DFT results

ordered Mg$_{0.5}$Cd$_{0.5}$Te$_{0.25}$Se$_{0.75}$ in No. 115; r²SCAN+rVV10; net magnetic moment μ 0.0 μB per atom